Calculated properties

| formula | theory | remark | vacancy-mediated migration barrier of substitutional Ti on Ru sites, as an Ti–vacancy pair [eV] |
|---|---|---|---|
| lattice diffusion of Ti in Ru | RPBE+D4 | the same calculation in r2SCAN missed its lab check | 2.24 |